First-principles data

According to r2SCAN, Mn at the Σ7 (0001) twist grain boundary in hcp Ru (substituting for Ru, 2.26 solute atoms per nm²) has a shortest Mn-Ru distance of 2.56 Å, a Bader charge of the Mn solute of 0.72 e, an expansion normal to the boundary, relative to the clean one of 0.00 Å and a magnetic moment of the Mn solute of 3.44 μB.